Calculations on Vac_Ti^× in orthorhombic TaTiSi4 in Amm2, no. 38 (30-atom supercell, referenced to the pure elements) with DFT-PBE (remark: doubtful: it includes the strain energy of another functional's geometry) yield a defect formation energy of 1.63 eV.

Calculations on Re_Ta^× in orthorhombic ReTa in Cmmm, no. 65 (32-atom host supercell, Re-rich regime) with DFT-r2SCAN yield a defect formation energy of 0.23 eV.

Calculations on a neutral Si vacancy (next to 4 Si) in CSi3 in R3m (28-atom cell, Si-rich) with PET-OMat-S (machine-learned potential) yield a defect formation energy of -0.36 eV.

In the lab, Ir (Fm-3m) shows a vacancy formation energy of 1.97 eV. Calculations on Vac_Ir^× in fcc iridium (27-atom supercell, referenced to the pure elements) with PET-MAD-S 1.6 (machine-learned potential) yield a defect formation energy of 2.05 eV.